DFT results

BiB3O6 in Pca21 was studied in MPB, on r2SCAN with the gap of HSE06, where its lower wavelength bound of a waveguide's anomalous-dispersion regime equals 585 nm. Within r2SCAN+D4 with the gap of HSE06, orthorhombic GeS in Pnma (remark: the shortest wavelength that was tried) is found to have a lower wavelength bound of a waveguide's anomalous-dispersion regime of 1304 nm. LuO4Ta in #13 was studied in MPB, on r2SCAN with the gap of HSE06, where its lower wavelength bound of a waveguide's anomalous-dispersion regime equals 546 nm. Within MPB, on r2SCAN with the gap of HSE06, AlLiP2S6 in #163 is found to have a lower wavelength bound of a waveguide's anomalous-dispersion regime of 604 nm. Within MPB, on r2SCAN with the gap of HSE06, wolframite InTaO4 in P2/c is found to have a lower wavelength bound of a waveguide's anomalous-dispersion regime of 576 nm. Within MPB, on r2SCAN with the gap of G0W0 from r2SCAN, calcite-type AlBO3 in #167 (gap: G0W0) is found to have a lower wavelength bound of a waveguide's anomalous-dispersion regime of 459 nm. Within MPB, on r2SCAN with the gap of HSE06, LiLuO6Ti2 in #62 is found to have a lower wavelength bound of a waveguide's anomalous-dispersion regime of 628 nm. Within MPB, on r2SCAN with the gap of HSE06, CaMgO18Sn5Sr3Y2 in #11 is found to have a lower wavelength bound of a waveguide's anomalous-dispersion regime of 589 nm. BeSi2O5 in Pnma was studied in MPB, on r2SCAN with the gap of HSE06, where its lower wavelength bound of a waveguide's anomalous-dispersion regime equals 500 nm. AlS3Si in #148 was studied in MPB, on r2SCAN with the gap of HSE06, where its lower wavelength bound of a waveguide's anomalous-dispersion regime equals 609 nm. GaAl(BO3)2 in P2/c was studied in MPB, on r2SCAN with the gap of HSE06, where its lower wavelength bound of a waveguide's anomalous-dispersion regime equals 494 nm. Within MPB, on r2SCAN+rVV10 with the gap of HSE06, BeSiB2S6 in C2 is found to have a lower wavelength bound of a waveguide's anomalous-dispersion regime of 604 nm. Within MPB, on r2SCAN+rVV10 with the gap of HSE06, La2MgS6Zr in #14 is found to have a lower wavelength bound of a waveguide's anomalous-dispersion regime of 751 nm. Within MPB, on r2SCAN with the gap of G0W0 from r2SCAN, Ge2O6Sn in #136 (gap: G0W0) is found to have a lower wavelength bound of a waveguide's anomalous-dispersion regime of 518 nm. LuScAl2O6 in P21/m was studied in MPB, on r2SCAN with the gap of HSE06, where its lower wavelength bound of a waveguide's anomalous-dispersion regime equals 517 nm. O8SrTa2Th in #5 was studied in MPB, on r2SCAN with the gap of HSE06, where its lower wavelength bound of a waveguide's anomalous-dispersion regime equals 568 nm. AlSeSi in #166 was studied in r2SCAN+D4 with the gap of HSE06 (remark: the shortest wavelength that was tried), where its lower wavelength bound of a waveguide's anomalous-dispersion regime equals 741 nm. Within MPB, on r2SCAN with the gap of HSE06, Mg2P2Se6 in P-31c is found to have a lower wavelength bound of a waveguide's anomalous-dispersion regime of 655 nm. wurtzite AlAs in P63mc was studied in MPB, on r2SCAN+rVV10 with the gap of HSE06, where its lower wavelength bound of a waveguide's anomalous-dispersion regime equals 655 nm. Within MPB, on r2SCAN, double perovskite AlO6Sr2Ta (gap: own) is found to have a lower wavelength bound of a waveguide's anomalous-dispersion regime of 658 nm. Within MPB, on r2SCAN with the gap of HSE06, ZB InP is found to have a lower wavelength bound of a waveguide's anomalous-dispersion regime of 943 nm. Within MPB, on r2SCAN+rVV10 with the gap of HSE06, Al4As5In in #4 is found to have a lower wavelength bound of a waveguide's anomalous-dispersion regime of 696 nm. HfO4Ti in #88 was studied in MPB, on r2SCAN with the gap of HSE06, where its lower wavelength bound of a waveguide's anomalous-dispersion regime equals 549 nm. Within MPB, on r2SCAN with the gap of HSE06, BeN4Si2Zn in #7 is found to have a lower wavelength bound of a waveguide's anomalous-dispersion regime of 499 nm. AsBi2O8Sb in #2 was studied in MPB, on r2SCAN+rVV10 with the gap of HSE06, where its lower wavelength bound of a waveguide's anomalous-dispersion regime equals 583 nm. Al6As4Ga3Sb5 in #44 was studied in MPB, on r2SCAN+rVV10 with the gap of HSE06 (remark: the shortest wavelength that was tried), where its lower wavelength bound of a waveguide's anomalous-dispersion regime equals 1460 nm. Within MPB, on r2SCAN with the gap of HSE06, Be2Ga2SnO7 in Cmc21 is found to have a lower wavelength bound of a waveguide's anomalous-dispersion regime of 654 nm. BaLa2TiO6 in Pc was studied in MPB, on r2SCAN with the gap of HSE06, where its lower wavelength bound of a waveguide's anomalous-dispersion regime equals 613 nm. Within MPB, on r2SCAN+rVV10 with the gap of HSE06, Be7MgTe8 in #36 is found to have a lower wavelength bound of a waveguide's anomalous-dispersion regime of 637 nm. Within MPB, on r2SCAN with the gap of HSE06, double perovskite La2LiNbO6 is found to have a lower wavelength bound of a waveguide's anomalous-dispersion regime of 586 nm. ilmenite-type O3SnZn was studied in MPB, on r2SCAN with the gap of HSE06, where its lower wavelength bound of a waveguide's anomalous-dispersion regime equals 643 nm. Within MPB, on r2SCAN with the gap of HSE06, SrSnO3 in Cmcm is found to have a lower wavelength bound of a waveguide's anomalous-dispersion regime of 613 nm.